## exit-channel complex of the protolysis Hf(CH3O)4(g) + PH3(g) → Hf(CH3O)3(PH2)(g) + CH3OH(g), multiplicity = 1
ωB97X-D3(BJ) results
d(H–O) for the bond formed by the reaction: 0.97 Å
H-O MBO (bond formed on reaction): 0.92

## first-order saddle point on the gas-phase protolysis pathway from Si(OCH3)4 + N2H4 to Si(NHNH2)(OCH3)3 + CH3OH, along the singlet reaction coordinate
ωB97X-D3(BJ) results
H···O separation in the nascent bond: 1.21 Å
Mayer bond order of the incipient H···O bond: 0.46

## the transition state of the gas-phase protolysis Ti(CH3CH(CH3)O)4 + HCl → Ti(CH3CH(CH3)O)3Cl + CH3CH(CH3)OH, singlet path
ωB97X-D3(BJ) results
H···O separation in the nascent bond: 1.18 Å
Mayer bond order of the incipient H···O bond: 0.44

## gas-phase formation of Pt(CH3O)2F4 and HF from Pt(CH3O)F5 and CH3OH by protonolysis
ωB97X-D3(BJ) results
reacting H-O bond distance in reactant 2: 0.96 Å
Mayer bond order of the reacting H-O bond in the second reactant: 0.98